compound & space group & theory & net spin moment [μB/atom] \\
\hline
C22H34CoN2O20Zn & P-1 & r2SCAN+U+rVV10 & 0.04 \\
Mn7 Zr2 & Cm & r²SCAN & 0.60 \\
Sc2MnAg & P4/mmm & r²SCAN & 0.82 \\
Fe4 Mg1 Sn6 & I$\bar{4}$2m & r²SCAN & 0.00 \\
Ru1 Sn1 Ti1 V1 & F$\bar{4}$3m & r²SCAN & 0.75 \\
B4 Pu1 Ru1 & Cmmm & r²SCAN & 0.00 \\
C2 Cr2 Mn1 & Cmcm & r²SCAN & 0.00 \\
Am1 Li7 O6 & R3 & r²SCAN & 0.29 \\
V2NiRh & P4/mmm & r²SCAN & 0.00 \\
Ni1 O24 P6 Ti4 & R$\bar{3}$ & r2SCAN+U & 0.06 \\
Cs2 F4 V1 & I4/mmm & r2SCAN+U & 0.00 \\
Ca8Fe3N8 & C2/m & r²SCAN & 0.11 \\